Computed values

An O atom (neighbours Ga at 1.82 Å (which has 5 O), Ga at 1.94 Å (5 O), In at 2.18 Å (6 O)) in a-InGaZnO4 (cooling rate 270 K/ps) (quenched structure 5 without defects, reorganized into a lower-energy form, spectrum broadened by 1 eV, energy scale aligned using the measured ZnO peak) was studied in r2SCAN with a full core hole (remark: such values missed their lab check; a learned potential made the glass), where its O K-edge absorption onset at a cross section of 0.25 Mb equals 532.24 eV, its O K-edge XAS centroid (528–548 eV) equals 538.72 eV, its O K-edge XAS peak position (1st of 2 peaks) equals 534.0 eV and its O K-edge absorption peak energy (2nd of 2 peaks) equals 539.3 eV.